Calculated properties

[DFT-r2SCAN] CoNi2 in I4/mmm, #139, +1% biaxial strain in the (001) plane, other dimensions held: minimum optical phonon frequency ω_min at the Γ point (imaginary modes negative) = 178.8 cm⁻¹
[WC] YGaSe2 in R-3m: minimum optical phonon frequency ω_min at the Γ point (imaginary modes negative) = 71.22 cm⁻¹